Computed values

* hexagonal CuS: MS2 magnetic moment per atom 0.00 μB/atom